First-principles data

Compound; Symmetry; Case; Theory; Remark; Result
fluorinated monoclinic HfO2(-111) surface (18.3 F/nm²); -; "surface Hf atom (bonded to 3 O and 3 F, and to Cl of the adsorbate; 2.2 Å below the adsorbate-free surface's top heavy atom) beside intact adsorbed SiMe3Cl, areal coverage of 0.76 per square nanometer"; PBEsol ΔSCF on r2SCAN+rVV10 geometries; "its lab check passed, but had no case like this; the surface is metastable, as it has a lower form; a bond of the surface opens; less sure for a transition metal in a compound"; Hf 4f7/2 core-level shift with respect to the substrate line 0.80 eV
SiCl4(ads) on bare β-phase Si3N4(0001); -; molecular adsorption, coverage 0.67 nm⁻²; r2SCAN+rVV10; "not checked against measurements; the surface is metastable, as it has a lower form; at best metastable, as a reacted form is lower in r2SCAN+rVV10"; adsorption energy (negative if bound) -2.90 eV
reaction Mo((CH3)3CN)2(N(CH3)2)2(g) + Zn(C2H5)2(g) → Mo(s) + Zn(g) + 2 CH3C(CH2)CH3(g) + 2 C2H4(g) + 4 HCN(g) + 6 H2(g); -; -; rev-vdW-DF2; this method missed its lab check, putting depositions too far uphill; "reaction energy without zero-point or thermal corrections 10.98 eV; free energy change of the reaction at 200 °C, 1 bar of each gas 0.59 eV; free energy change of the reaction at 300 °C, 1 bar of each gas -1.21 eV; free energy change of the reaction at 400 °C, 1 bar of each gas -3.02 eV"
α-quartz SiO2; P3221; interstitial F next to interstitial H, charge -1, spin 1/2, about C1 symmetry, nucleus: H with 1 Si at 2.18 Å and 3 O at 2.29 to 2.43 Å, part of the defect and with the most spin; HSE06; this charge is never the stable one; "isotropic hyperfine constant a of the ¹H nucleus 1405 MHz; ¹H anisotropic hyperfine constant b (A∥ = a + 2b) 3.17 MHz; atomic spin population (Voronoi partitioning) 0.814 electrons; s contribution to the site's PAW-sphere spin magnetisation 0.375 electrons; integrated p spin density inside the atomic PAW sphere 0.001 electrons"
elementary step CH2C(C)C(C)CHO* + * → CH2C(C)C(C)CO* + H* on Ru(0001); -; -; RPBE//rev-vdW-DF2; -; activation energy from the adsorbed reactant 0.58 eV
the aqueous cleavage of the Si-Si bond of SiH2(OH)-SiH2SiH3 (a cluster model of silicon) by F⁻; -; 3 further explicit waters, etchant at 1 mol/L, associative path; DLPNO-CCSD(T)/CBS//B3LYP-D4 plus ωB97M-V/SMD solvation; this method missed its lab check; Gibbs free energy change from the separated reactants to the product complex at 25 °C -59.3 kJ mol⁻¹
surface dissociation step H2(ad) → 2 H(ad) on rhodium(111) with a pre-existing hydrogen coverage of 7.9 atoms per nm²; -; 1.01 nm² surface supercell; rev-vdW-DF2; -; "breaking H–H bond length in the transition state 1.17 Å; magnitude of the imaginary vibrational wavenumber at the saddle point, slab kept rigid 712 cm^-1; Bader charge on the adsorbate in the transition state (net) 0.01 e"
a regular Hf-O bond near the interface of HfO2 on Si(001); -; 1.7 Å into the amorphous HfO2 from interface 1, the upper (001) face of Si against HfO2, total charge 0, reaction: among the atoms of Hf-O + H2, a step that breaks Si-O and H-H and forms Si-H, O-Hf and O-H; HISS; "one path at one site in one model; an end point may not be fully relaxed; the path dips below its start; not checked against measurements"; energy of the reaction-path starting point relative to the neutral site and H2 at infinite separation 0.31 eV